formula  symmetry  method  number of electrons in occupied 4d states per Ag atom  VBM-referenced center of mass of the occupied Ag 4d partial DOS [eV]  number of electrons in occupied 4s states per Ga atom  VBM-referenced center of mass of the occupied Ga 4s partial DOS [eV]  number of electrons in occupied 4p states per Ga atom  VBM-referenced center of mass of the occupied Ga 4p partial DOS [eV]
Ag2 Ga2 Ge1 O6  C2/m, no. 12  r2SCAN  9.8  -2.85  0.5  -6.70  0.7  -4.73